Simulation summary

formula, symmetry, system, method, average volume per atom [Å³ per atom]
In₈WSSe₆, "P3m1, no. 156", -, r2SCAN+rVV10, 28.0
SnSe₂O₆, "Pa3̄, no. 205", -1.5% strain applied along the [001] axis, PET-MAD-S 1.6 (machine-learned potential), 15.3
Pb₂TaTiO₆, "Fm3̄m, no. 225", -, DFT (PBEsol), 12.7
In₂B₃P₅, "Imm2, no. 44", -, DFT (r2SCAN), 16.3
magnesium silicon nitride (MgSiN₂), "P6̄m2, no. 187", -, DFT (PBEsol), 9.8
TaNbC, "P3m1, no. 156", +1.5% (101̄0) biaxial strain, DFT (PBEsol), 14.0
Co₃Ag₃Sn₂, "Pmm2, no. 25", -, DFT (PBEsol), 15.4
Ge₂BiGaTe₅, "P3m1, no. 156", -, rev-vdW-DF2, 29.2